Calculated properties

orthorhombic BaNiF4 (space group Cmc21, No. 36); Meep, on r²SCAN+U with the gap of HSE06; extinction ratio of the wire grid at 248 nm: -0.1 dB; 248 nm transmittance as a wire-grid polarizer: 99 %
hexagonal LuAl3C3 (space group P63/mmc, No. 194); Meep, on r²SCAN with the gap of HSE06; extinction ratio of the wire grid at 248 nm: 39.1 dB; 248 nm transmittance as a wire-grid polarizer: 41 %
monoclinic Sm2PdGa3 (space group Cm, No. 8); Meep, on r²SCAN; extinction ratio of the wire grid at 248 nm: 25.4 dB; 248 nm transmittance as a wire-grid polarizer: 48 %
triclinic CuNi9O10 (space group P-1, No. 2); Meep, on r²SCAN+U with the gap of HSE06; extinction ratio of the wire grid at 248 nm: 3.7 dB; 248 nm transmittance as a wire-grid polarizer: 89 %
tetragonal Ca3SnTe4 (space group P4/mmm, No. 123); Meep, on r²SCAN with the gap of HSE06; extinction ratio of the wire grid at 248 nm: 29.0 dB; 248 nm transmittance as a wire-grid polarizer: 44 %
monoclinic La3SnTe2 (space group C2/c, No. 15); Meep, on r²SCAN+rVV10; extinction ratio of the wire grid at 248 nm: 29.2 dB; 248 nm transmittance as a wire-grid polarizer: 45 %
tetragonal NiCu2Zn (space group P4/mmm, No. 123); Meep, on r²SCAN; extinction ratio of the wire grid at 248 nm: 24.1 dB; 248 nm transmittance as a wire-grid polarizer: 44 %
orthorhombic SnVO4 (space group Cmmm, No. 65); Meep, on r²SCAN with the gap of HSE06; extinction ratio of the wire grid at 248 nm: 18.4 dB; 248 nm transmittance as a wire-grid polarizer: 50 %
monoclinic Ti6In2O (space group C2/m, No. 12), gap: HSE06, wavelength: 248, period: 100, width: 30, height: 150; Meep, on PBEsol; extinction ratio of the wire grid at 248 nm: 27.9 dB; 248 nm transmittance as a wire-grid polarizer: 46 %
Ca2Pd2Bi (space group P4/mbm); Meep, on r²SCAN; extinction ratio of the wire grid at 248 nm: 17.0 dB; 248 nm transmittance as a wire-grid polarizer: 41 %
monoclinic Ca2NiTeO6 (space group P21/c, No. 14); Meep, on r²SCAN+U with the gap of HSE06; extinction ratio of the wire grid at 248 nm: 3.8 dB; 248 nm transmittance as a wire-grid polarizer: 87 %
B-site ordered inverse spinel NiFe2O4 (space group P4122, No. 91); Meep, on r²SCAN+U with the gap of HSE06; extinction ratio of the wire grid at 248 nm: 28.1 dB; 248 nm transmittance as a wire-grid polarizer: 46 %
orthorhombic Gd2TiO5; Meep, on r²SCAN+U with the gap of HSE06; extinction ratio of the wire grid at 248 nm: 0.2 dB; 248 nm transmittance as a wire-grid polarizer: 99 %
monoclinic Al2Ti7O15 (space group C2/m, No. 12); Meep, on r²SCAN; extinction ratio of the wire grid at 248 nm: 26.2 dB; 248 nm transmittance as a wire-grid polarizer: 48 %
rhombohedral PbNb2O6 (space group R3m, No. 160); Meep, on r²SCAN+rVV10 with the gap of HSE06; extinction ratio of the wire grid at 248 nm: 21.5 dB; 248 nm transmittance as a wire-grid polarizer: 33 %
Rb2Cd17 (space group R-3m); Meep, on r²SCAN; extinction ratio of the wire grid at 248 nm: 6.9 dB; 248 nm transmittance as a wire-grid polarizer: 38 %
tetragonal YPd4AuAl2 (space group I4/mmm, No. 139); Meep, on r²SCAN; extinction ratio of the wire grid at 248 nm: 22.7 dB; 248 nm transmittance as a wire-grid polarizer: 44 %
orthorhombic Sr3Pd2Bi3 (space group Cmcm, No. 63); Meep, on r²SCAN+rVV10; extinction ratio of the wire grid at 248 nm: 24.0 dB; 248 nm transmittance as a wire-grid polarizer: 44 %
monoclinic Fe2Pd5 (space group C2/c, No. 15); Meep, on r²SCAN; extinction ratio of the wire grid at 248 nm: 19.8 dB; 248 nm transmittance as a wire-grid polarizer: 45 %
orthorhombic ordered CdSe0.75S0.25 (space group Pmn21, No. 31); Meep, on r²SCAN+rVV10 with the gap of HSE06; extinction ratio of the wire grid at 248 nm: 37.8 dB; 248 nm transmittance as a wire-grid polarizer: 41 %
cubic Sr4MnTi3O12 (space group Im-3m, No. 229); Meep, on r²SCAN+U with the gap of HSE06; extinction ratio of the wire grid at 248 nm: 25.4 dB; 248 nm transmittance as a wire-grid polarizer: 48 %
trigonal Sc2Ti6O (space group P-3m1, No. 164); Meep, on r²SCAN; extinction ratio of the wire grid at 248 nm: 21.2 dB; 248 nm transmittance as a wire-grid polarizer: 48 %
cubic ZrNi4Zn (space group F-43m, No. 216); Meep, on r²SCAN; extinction ratio of the wire grid at 248 nm: 28.6 dB; 248 nm transmittance as a wire-grid polarizer: 49 %
tetragonal La4ZrN5 (space group I4, No. 79); Meep, on r²SCAN; extinction ratio of the wire grid at 248 nm: 35.7 dB; 248 nm transmittance as a wire-grid polarizer: 43 %